First-principles data

- a free-standing (100) film of 8 cation layers cut from rock salt (Fm-3m) GaN, 2×2 cell, with 2 H2O taken up on each face per 36 Å² cell: r2SCAN+rVV10 (remark: not checked against measurements; it may have no barrier to the lower form; only metastable) average bond length of 4-fold coordinated surface N 1.99 Å, mean QTAIM charge of surface N with 4 nearest-neighbour cations -1.59 e, mean metal–ligand bond length of surface NH2 species attached to 2 metal centres 1.97 Å, average Bader charge on surface NH2 groups coordinated to 2 metal atoms -0.57 e, average bond length of 4-fold coordinated surface O 2.04 Å, mean QTAIM charge of surface O with 4 nearest-neighbour cations -1.33 e
- a free-standing (100) film of 6 cation layers cut from antipolar orthorhombic (Pbca) Hf0.5Zr0.5O2, indexed on a 10.0 × 5.2 × 5.1 Å cell, Hf and Zr in alternate planes, with 1 × (3 O replaced by 2 N) on each face per 27 Å² cell: r2SCAN+rVV10 (remark: not checked against measurements) mean bond length of N bound to 4 cations inside the film 2.08 Å, mean Bader charge on N with 4 cation neighbors, film interior -1.56 e